Simulation summary

free-standing brookite TiO₂(001) slab with 7 cation layers, indexed on a 9.2 × 5.4 × 5.1 Å cell, bare
functional: LDA on r2SCAN+rVV10 geometries
remark: not checked against measurements; these methods wrongly put other TiO2 phases below rutile
energy relative to the bulk rutile (P42/mnm) phase: 264.4 meV per cation
energy of the crystal that it was cut from relative to the bulk rutile (P42/mnm) phase: -31.7 meV per cation